wurtzite GaN (P63mc), Re on Ga's site, charge +2, spin 1, about C3v symmetry, nucleus: Re with 4 N at 1.91 to 1.94 Å, part of the defect and with the most spin | PBEsol on HSE06 geometries | N↑ − N↓ in the atom's Voronoi cell 1.234 electrons
RuO4 adsorbed on Ge(100)-(2×1), with one H on each dimer atom, coverage 0.78 per nm², intact | r²SCAN+rVV10 (remark: the gap nearly closes, so it's sensitive to the cell and method; at best metastable, as a reacted form is lower in r2SCAN+rVV10) | surface distortion energy 0.05 eV | deformation energy of the adsorbate 0.04 eV | interaction energy of the deformed adsorbate and surface -0.68 eV | nonlocal dispersion contribution to the adsorption energy -0.35 eV | ΔZPE_ads 0.00 eV | highest harmonic wavenumber of the adsorbate 954 1/cm
ordered In0.5Al0.5P (#115), interstitial W atom (W_i) | HSE06 (remark: a lower state may be missing; spin-orbit coupling matters here, and is left out; less sure for a partly filled d or f shell; this method missed its lab check) | charge-state transition level (1+/2+) referenced to the VBM 0.75 eV | charge-state transition level (1+/2+) under the CBM 1.52 eV | charge-state transition level (0/1+) referenced to the VBM 1.28 eV | charge-state transition level (0/1+) under the CBM 0.98 eV
AlN, Sc–N defect pair (Sc_Al–N_i), charge +2, spin 1/2, about Cs symmetry, nucleus: Al with 4 N at 1.83 to 1.93 Å, 1.93 Å from the atom with the most spin, mean of 2 alike | DD-PBE0 on HSE06 geometries (remark: the isotropic part lacks core polarization) | isotropic hyperfine parameter a for ²⁷Al 26.6 MHz | b(²⁷Al) = (A∥ − A_iso)/2 7.82 MHz